DFT results

## Na₂Al₂SeS₃ in P1
MS2 results
remark: doubtful: it includes the strain energy of another functional's geometry
energy of mixing from NaAlSe2 and NaAlS2 in the C2/c structure: 4.307 meV/atom